## Sn2Ge3SSe4 [R3m], +2.4% biaxial strain parallel to (10-10)
mBEEF results
calculated minimum direct band gap: 0.529 eV

## SrPtTeO6 [P312]
SevenNet-l3i5 (machine-learned potential) results
bulk modulus B0: 94 GPa